Calculated properties

compound; system; functional; F-C-I angle [degrees]
gaseous CFBr2I; name: dibromofluoroiodomethane; ωB97X-D3(BJ); 109